Calculated properties

| compound | symmetry | method | result |
|---|---|---|---|
| Hg1 Mg2 Te3 | Cc | Boltzmann equation in r2SCAN+rVV10 | ratio of the best direction's lattice thermal conductivity to the worst's at 300 K by the Boltzmann equation in r2SCAN 1.21; lattice thermal conductivity in its worst direction at 300 K by the Boltzmann equation in r2SCAN 1.06 W/(m K); mean width of the phonons, as a share of their frequency, at 300 K by the Boltzmann equation in r2SCAN 2.86 %; mean lattice thermal conductivity at 300 K by the Boltzmann equation in r2SCAN 1.18 W/(m K) |
| Bi2 Pd2 Sr1 | P21/m | r2SCAN+rVV10 | bulk modulus 75 GPa |
| Ge2 Mg1 Ni1 O6 | C2/c | DFT-r2SCAN | computed band gap 2.3 eV |
| inverse perovskite Nd3InN | - | DFT-r2SCAN | phonon-limited resistivity at 300 K along the best direction in r2SCAN, with any correction for spin-orbit coupling 31.17 μΩ cm |